Simulation summary

CsCr₂F₆ [Imma, orthorhombic] by r2SCAN+U fit to orders => magnon bandwidth by the fit to orders 24 meV, Curie-Weiss temperature by the fit to orders 75 K, spin-wave stiffness by the fit to orders 23 meV Å²
Cs₄NiO₂Br₃ [C2/m, monoclinic] by r2SCAN+U => formation energy -1.7 eV/atom
VTcCl₆ [P3̄1c, trigonal], element: V by r2SCAN+U+V => mean U by linear response in r2SCAN 5.53 eV, mean V to the ligands by linear response in r2SCAN 0.53 eV
CdVO₃ [Pnma, orthorhombic] by r2SCAN+rVV10 => shear modulus 34 GPa, Young's modulus 91 GPa
YPdAs [P-62m] by PBE => density 7.66 g/cm³, energy above competing phases 9 meV/atom, cohesive energy 4.82 eV/atom, states at Fermi level 0.12 per eV per atom
Cs₄CaCdSe₄ [Pban, orthorhombic] by HSE06 under pressure (with r2SCAN+rVV10's cells and pressures) => least direct HSE06 gap's slope with the logarithm of the volume -3.16 eV
SrRe₂Si₂ [I4/mmm, tetragonal] by r2SCAN => density 9.34 g/cm³, cohesive energy 5.50 eV/atom, states at Fermi level 0.61 per eV per atom
Bi₂Se₃ [C2/m, monoclinic] by HSE06+D3 => computed band gap 0.7 eV; vs experiment: Bi2Se3 (R-3m): band gap 0.3 eV (298 K)